Simulation summary

At the MACE-MPA-0 (machine-learned potential) level, MgY2Rh2 (Immm) (under 1.5 GPa) shows a lowest optical phonon at the zone centre (negative if imaginary) of 94.58 cm⁻¹.